Calculated properties

formula & symmetry & case & theory & energy of formation [eV per atom] \\
\hline
ScNiAs & Pnma & - & r2SCANh & -1.13 \\
LiCuAl & P3̄m1 & - & r²SCAN & -0.17 \\
Ti₂MoSi(PO₄)₆ & R3 & - & r2SCAN+U+rVV10 & -2.57 \\
zinc thiogallate (ZnGa₂S₄) & I4̄2m & - & r²SCAN & -0.89 \\
MgHfAs₂ & P3̄m1 & - & r²SCAN & -0.97 \\
Ru2NbO6 & Cmmm & - & r²SCAN & -1.77 \\
Lu₈Hf₆O₂₃ & P1 & non-spin-polarized & r²SCAN & -3.76 \\
SrPbAl₄O₂(BO₃)₄ & P1̄ & - & r²SCAN & -2.83 \\
ScFeGa₅ & P4/mmm & - & r²SCAN & -0.36 \\
niobium metal (Nb) & Pnma & - & r²SCAN & 0.03 \\
Nb₂MnAl₃ & P6₃/mmc & - & r²SCAN & -0.40 \\
Gd₃Lu₄ScH₈O₈ & P1 & - & r²SCAN & -2.38 \\